Calculated properties

Q: What does r²SCAN+rVV10 with HSE06 band edges give for Sn on Sb's site in Al4Sb3As (P-43m) (an ordered alloy) (remark: not converged with the cell's size; such peaks were too low in GaN; this method missed its lab check on levels)?
A: The free-to-bound emission peak (radiative electron capture, initial q = 0) is 0.78 eV.

Q: What does DD-r²SCAN give for Ta on Hf's site next to interstitial O in HfZrO4 (Pc) (an ordered alloy, in its lowest form at each charge) (remark: not checked against measurements)?
A: The E(+/−) - E_VBM is 2.43 eV, the ∂(ε(+1/-1) − E_VBM)/∂P is -2 meV/GPa and the pressure coefficient of EC − ε(+1/-1) is 15 meV/GPa.

Q: What does LAK on r²SCAN geometries give for a Ga atom (bonded to 4 O at 1.82 to 1.87 Å) in amorphous In-Ga-Zn oxide (In:Ga:Zn = 2:3:1) (defect-free, quenched sample 4) (remark: such values missed their lab check; a learned potential made the glass)?
A: The ⁷¹Ga NMR quadrupolar coupling parameter C_Q is 16.0 MHz.

Q: What does optB88-vdW//rev-vdW-DF2 give for Al(CH3)2Cl adsorbed on Al-terminated γ-TiAl(110) precovered with 3.7 CH3CH(CH3)O per nm² (slab area 1.37 × 10⁻¹⁴ cm² per cell) (remark: the same calculation in rev-vdW-DF2 missed its lab check on clean surfaces; an adsorbed state may be short-lived; the search may have missed a lower arrangement of the layer; it binds differently on the clean surface)?
A: The adsorption energy relative to that on the clean surface (positive = destabilized) is 0.65 eV.

Task: estimate the HSE06-D3(BJ)//r²SCAN+rVV10 with a CCSD(T) cluster correction result for the etch step (*N)3SiF + HF(g) → (*N)2SiF2 + *NH (HF breaking the Si-N back bond) on (101̄0)-oriented β-Si₃N₄ covered by NH₂ and NH species at respective areal densities of 4.5 and 4.5 per nm² (simulation box with 1.32 nm² in-plane area) (remark: r2SCAN+rVV10 missed its lab check on barriers; a higher saddle may lie on the way).
Answer: forward barrier from the adsorbed state 2.13 eV, saddle-point energy relative to the separated-reactant asymptote 1.25 eV and reverse activation barrier 1.56 eV

Q: What does PBEsol ΔSCF on r²SCAN geometries give for the scandium-copper pair (Sc_Hf–Cuᵢ) in monoclinic HfO₂ (No. 14) (charge -2, atom: O with 1 Cu at 2.00 Å, 2 Hf at 2.11 to 2.12 Å, 1 Sc at 2.12 Å and 1 O at 2.55 Å, 2.0 Å from the defect) (remark: such values missed their lab check; less sure, as charge may have moved towards the hole)?
A: The ΔEB(O 1s) relative to the same site in the perfect lattice is -0.72 eV and the O 1s core-level binding energy shift relative to the average over O sites in the perfect crystal is -0.95 eV.

Task: estimate the optB88-vdW on rev-vdW-DF2 geometries result for an ordered monolayer of the phosphonic acid C7H9O3P (R-PO(OH)2 → RPO3H* + H*, R = benzyl, H* on a surface anion) on unpassivated (110) face of rutile-structured TiO₂ (remark: not checked against measurements; sensitive to the slab's thickness; a small difference, which magnifies errors; at one density or more, protons moved, so the layer isn't quite the equation's product).
Answer: differential reaction energy per molecule from 2.61 to 3.49 molecules/nm² (negative = favorable) -2.4 eV

Task: estimate the r²SCAN with semicore states result for an O atom (bonded to 3 Ga at 1.82 to 1.91 Å) in amorphous In-Ga oxide (In:Ga = 1:5) (defect-free, quenched sample 7) (remark: such values missed their lab check; a learned potential made the glass).
Answer: ¹⁷O quadrupole coupling C_Q (eQV_zz/h) 4.73 MHz

Task: estimate the r2SCAN result for Sb at the Σ13 (431)[-111] symmetric tilt grain boundary in bcc Mo (substituting for Mo 2.3 Å from the boundary plane, one solute atom per 1.01 nm²) (remark: this method missed its lab check).
Answer: E_seg relative to a substitutional site in bulk Mo (negative if bound) -0.38 eV

Task: estimate the rev-vdW-DF2 on r²SCAN+rVV10 geometries result for the reaction Si-O + HCl → Si-Cl + H-O of one molecule with one Si-O bond in amorphous Hf2Si2O5N2 (at one 1.67 Å bond picked as typical, with the attacked Si bonded to 2 O and 2 N, and the leaving O to 2 Si at an angle of 129° to the bond) (remark: not checked against measurements; a learned potential made the glass; other bonds change too; the search is unsure in glasses with a metal).
Answer: initial-state energy (molecule next to the bond) referenced to the free gas and the bare glass 1.54 eV

Q: What does G0W0@ωB97X-D3(BJ)//ωB97X-D3(BJ) give for gaseous GaMe3 (name: trimethylgallium (TMGa))?
A: The ionisation energy of occupied level 1, counted from the highest, degenerate levels grouped is 9.8 eV.

Task: estimate the rev-vdW-DF2//r²SCAN+rVV10 result for the reaction O-GaMe2* + O → O-GaOMe* + Me (ligand's substitution by a radical; following O-H* + GaMe3 → O-GaMe2* + CH4; the grafted Ga is bonded to one O and one OH of the surface) on hydroxyl-terminated β-Ga₂O₃(010), 5.8 terminal OH and 5.8 bridging OH per nm² (slab model with a 1.37 nm² lateral cell) (remark: not checked against measurements; a lower path may exist; its electronic state is in doubt).
Answer: Eb,rev referenced to the adsorbed products 1.71 eV

Task: estimate the r2SCAN result for an O atom (bonded to 2 In and 2 Zn; 3.09 Å from the defect) at an O vacancy holding one H (charge +1; as H on metal; the missing O was bonded to 1 In, 1 Ga and 1 Zn; nearest metals Ga at 1.7 Å, Zn at 1.8 Å, In at 2.3 Å, Zn at 3.4 Å and In at 3.5 Å) in amorphous 5:1:3 indium-gallium-zinc oxide (remark: such values missed their lab check; a learned potential made the glass).
Answer: ¹⁷O quadrupole coupling C_Q (eQV_zz/h) 1.27 MHz and asymmetry parameter η of the electric field gradient tensor 0.88

Task: estimate the r²SCAN+rVV10 result for Nb_6 on clean Ge(100)-p(2×2) with buckled dimers (most stable isomer lying flat on the surface) (remark: an atom lies within the surface; the flat form isn't level).
Answer: minimum intra-cluster Nb-Nb bond length 2.25 angstrom, min. distance to a surface germanium atom 2.57 angstrom, total Bader charge of the cluster 2.97 e, sum of the Hirshfeld spin moments of the cluster atoms 0.0 Bohr magnetons and adhesion energy of the cluster to the support, without cluster relaxation energy (positive = attractive) 16.15 eV

Task: estimate the PBEsol on r²SCAN geometries result for tin diffusion via vacancies in MoC (No. 187) (substitutional on the C site, paired with V_C) (remark: not checked against measurements; an upper bound; activation energies built on it missed their lab check).
Answer: migration barrier within the (001) plane 2.79 eV, upper limit on the migration energy for diffusion in all three dimensions 4.87 eV and energy of the highest solute–vacancy exchange transition state above the lowest-energy solute–vacancy pair 2.77 eV

Task: estimate the r²SCAN+rVV10//rev-vdW-DF2 result for SiH₂I₂(ads) → SiH₂I(ads) + I(ads) on Si-terminated CoSi₂(111), acac-precovered at 3.4 nm⁻² (1.49 nm² cell, acac: acetylacetonate) (remark: the same calculation in rev-vdW-DF2 missed its lab check on clean surfaces' barriers; the layer has a lower arrangement that the search missed; the surface itself rearranges; counts from the reactant's rearranged layer; the top may be too high, as its layer is in a higher form than the reactant's; the barrier may be too low, as DFT didn't follow the whole path; a lower path may have been missed).
Answer: apparent activation barrier, referenced to the gas-phase reactant 0.91 eV